First-principles data

InGa2 [Fd-3m], Sn substitutional on Ga (Sn(Ga)), 1 out of 16 by WC (remark: doubtful: it includes the strain energy of another functional's geometry) => substitution energy 0.09 eV
ordered Mg0.5Zn0.5O [P3m1], Sn substitutional on Zn (Sn(Zn)), 1 out of 9 by GGA-PBEsol => substitution energy 1.55 eV
LiNbO3-type ZnGeO3 [R3c], Ta substituting for Ge, 1 in 8 by HSE => substitution energy -2.37 eV
Ir3PtGe4 [Pm], Cu substitutional on Ir (Cu(Ir)) (site 1 of 3), 1 out of 12 by r²SCAN => substitution energy 0.38 eV
SC16 GaAs, Mo substitutional on Ga (Mo(Ga)), 1 out of 16 by AM05 (remark: doubtful: it includes the strain energy of another functional's geometry) => substitution energy 2.43 eV
LiFeO3 [R-3], Co substitutional on Fe (Co(Fe)), 1 out of 8 by mBEEF (remark: doubtful: it includes the strain energy of another functional's geometry) => substitution energy 1.67 eV
In5AlAs6 [Pm], Sn substitutional on In (Sn(In)) (site 5 of 5), 1 out of 10 by SCAN+rVV10 (remark: doubtful: it includes the strain energy of another functional's geometry) => substitution energy 1.06 eV
Y2AuCuSi2 [P-6m2], Ni substitutional on Cu (Ni(Cu)), 1 out of 4 by GGA-PBEsol => substitution energy -0.43 eV
Fr3Cu3As2 [R-3m], Sn substitutional on As (Sn(As)), 1 out of 8 by r²SCAN => substitution energy 1.65 eV
1T-HfS2 [P-3m1], Ga substitutional on Hf (Ga(Hf)), 1 out of 9 by rVV10 => substitution energy 4.53 eV
Pd4Ag [C2/m], Li substitutional on Pd (Li(Pd)) (next to 4 Ag and 8 Pd), 1 out of 28 by MACE-MPA-0 (machine-learned potential) => substitution energy -1.04 eV
AgAl [Fd-3m], Ge substitutional on Al (Ge(Al)), 1 out of 16 by PET-OMat-S (machine-learned potential) => substitution energy 0.17 eV
ordered GaP0.2Sb0.8 [I-4], Si substitutional on Ga (Si(Ga)) (next to 4 Sb), 1 out of 20 by r²SCAN (remark: doubtful) => substitution energy 1.34 eV
Zr4GaSi [I422], In substitutional on Ga (In(Ga)), 1 out of 4 by DFT-LDA (remark: doubtful: it includes the strain energy of another functional's geometry) => substitution energy 1.22 eV
In2BAs3 [P3m1], Fe substitutional on In (Fe(In)) (site 4 of 4), 1 out of 16 by AM05 (remark: doubtful: it includes the strain energy of another functional's geometry) => substitution energy 1.10 eV
KNbO3 [Pm], Hf substitutional on K (Hf(K)), 1 out of 6 by DFT-LDA (remark: doubtful: it includes the strain energy of another functional's geometry) => substitution energy -0.45 eV
Sr2Rh4AgSb3 [P-4m2], Au substitutional on Rh (Au(Rh)) (site 1 of 3), 1 out of 16 by BEEF-vdW (remark: doubtful: it includes the strain energy of another functional's geometry) => substitution energy 0.93 eV
ScTi2Al4 [I4/mmm], Hf substitutional on Ti (Hf(Ti)), 1 out of 8 by r²SCAN => substitution energy 0.32 eV
orthorhombic PdSi, Li substitutional on Pd (Li(Pd)), 1 out of 16 by MACE-MPA-0 (machine-learned potential) => substitution energy 1.03 eV
BaCaGeS4 [P21/m], Cl substitutional on S (Cl(S)) (site 1 of 3), 1 out of 16 by GGA-PBEsol => substitution energy 0.19 eV
NiGaF6 [R-3], Ge substitutional on Ga (Ge(Ga)), 1 out of 4 by DFT-LDA (remark: doubtful: it includes the strain energy of another functional's geometry) => substitution energy -0.36 eV
Ag2Cu3 [P4/nmm], Zn substitutional on Ag (Zn(Ag)) (13-fold site), 1 out of 16 by GGA-PBEsol => substitution energy -0.32 eV
wurtz-stannite Ag2CdSiS4, Nb substitutional on Cd (Nb(Cd)), 1 out of 4 by r²SCAN+D3(BJ) (remark: doubtful: it includes the strain energy of another functional's geometry) => substitution energy 1.81 eV
Ti3Sn [Pm-3m], Rh substitutional on Ti (Rh(Ti)), 1 out of 24 by r²SCAN+SOC => substitution energy -0.26 eV